First-principles data

Compound  Symmetry  Case  Functional  C_Q(⁷⁵As) [MHz]  Integrated spin magnetization in the atom's Voronoi volume [electrons]
zinc-blende GaAs  F-43m  defect pair of Si at the As position and Zn at the Ga position (Si_As–Zn_Ga), charge -1, spin 1/2, about C3v symmetry, nucleus: As with 1 Zn at 2.43 Å and 3 Ga at 2.43 to 2.44 Å, 4.02 Å from the atom with the most spin, mean of 3 alike  DD-PBE0 on HSE06 geometries  -51.9  0.035